DFT results

A Ga atom (bonded to 3 N at 2.02 to 2.04 Å and 1 Al at 2.61 Å; 1.5 Å from the defect's centre; 0.7 Å into the Al0.25Ga0.75N from the interface at the Ga face (0001) of Al0.25Ga0.75N) at an O vacancy (charge 0; 0.8 Å into the amorphous Al2O3 from the interface at the Ga face (0001) of Al0.25Ga0.75N) in a stack of Al2O3 on (0001) Al0.25Ga0.75N was studied in HSE06 (remark: one small model of the interface; the glass has partly ordered), where its intrinsic-atomic-orbital (IAO) charge of Ga (ground state) equals 0.48 e.
A Ga atom (bonded to 4 O at 1.81 to 1.94 Å; 6.4 Å into the amorphous In3GaZn2O8 from the interface) in a stack of amorphous Al2O3 on amorphous In3GaZn2O8 was studied in HSE06 (remark: one small model of the interface), where its intrinsic-atomic-orbital (IAO) charge of Ga (ground state) equals 0.99 e.
Within HSE06, a Ga atom (bonded to 1 H at 1.52 Å and 3 N at 1.97 to 1.99 Å; 0.7 Å into the GaN from the interface) in a stack of SiO2 on GaN(1-100) (remark: one small model of the interface) is found to have an intrinsic-atomic-orbital (IAO) charge of Ga (ground state) of 0.64 e.
Within HSE06, a Ga atom (bonded to 1 H at 1.83 Å and 4 N at 1.97 to 2.03 Å; bonded to the added H; 6.1 Å into the GaN from the interface at the Ga face (0001) of GaN) at interstitial H (charge -1; 5.5 Å into the GaN from the interface at the Ga face (0001) of GaN) in a stack of pseudomorphic Al0.25Ga0.75N on GaN(0001) (remark: one small model of the interface; the alloy is an ordered stand-in) is found to have an intrinsic-atomic-orbital (IAO) charge of Ga (ground state) of 0.83 e.